First-principles data

zinc-blende SiGe (space group F-43m), +2.25% uniaxial strain along [110], other dimensions held
functional: GFN1-xTB (tight binding)
calculated energy gap: 0.27 eV
experiment: Si0.5Ge0.5 (alloy, amorphous): optical gap 1.45 eV (film, hydrogenated a-Si,Ge:H, about 50 at.% Ge, glow discharge, Tauc plot)

Sn2HfSiO6 (space group R3), (0001) in-plane biaxial strain of -2%
functional: GW (G0W0@HSE06)
calculated energy gap: 3.44 eV

ordered HgS0.4Se0.2Te0.4 (space group C2/m)
functional: HSE06
calculated energy gap: 0.00 eV

ZrAgGa5 (space group P4/mmm)
functional: LDA
calculated energy gap: 0.00 eV